DFT results

Q: What does r²SCAN+D4 give for a neutral In monovacancy (VIn) (next to 3 In and 3 Te) in In₄Te₃ (space group R3̄m, #166) (28-atom supercell, In-rich conditions) (remark: doubtful: it includes the strain energy of another functional's geometry)?
A: The E_f is 0.60 eV.